At the DFT (r2SCAN) level, ScNi5B2 (space group Immm) shows a V_zz(Sc) of -1.26 ×10²¹ V/m², an EFG asymmetry (Sc) of 0.30, an unsigned quadrupole coupling constant (QCC) of Sc of 6.69 MHz, a highest zero-field quadrupole resonance frequency of the Sc nuclei of 1.42 MHz, a V_zz(B) of 0.55 ×10²¹ V/m² and an EFG asymmetry (B) of 0.46.
At the hybrid DFT (HSE06) level, O4 Pt1 Ru1 (space group P2₁/c, #14) shows a calculated bandgap of 1.66 eV.
At the r2SCAN+rVV10 level, Ce1 Hg1 Rb1 Se3 (space group Cmcm, #63) shows a heat of formation of -1.44 eV per atom.
At the DFT (r2SCAN) level, Al2 Co1 Ta1 (space group P4/mmm, #123) shows a Bader partial charge averaged over Ta sites of -0.23 e, a Bader partial charge averaged over Co sites of -2.40 e and a Bader partial charge averaged over Al sites of 1.32 e.